Computed values

With PBEsol, we obtain for ScTiRu6B in I-4m2, #119 a D(E) averaged from about 0.4 eV below to about 0.4 eV above E_F of 1.199 states/eV per atom.